DFT results

With PBEsol, we obtain for the (11-20) surface of LaCo2 in P6/mmm (7.8 Å film) an avg. NN distance r_NN of 2.433 Å, a z_max − z_min of the slab's atomic positions of 5.883 Å and a min. internuclear distance of 2.156 Å.

Calculations on substitutional Be (BeGe) (site 2 of 2) in ST12 Ge (1 in 24) with OFR2 yield a calculated maximum gap around the Fermi energy of 0.277 eV and a calculated E_LUMO − E_HOMO of 0.000 eV.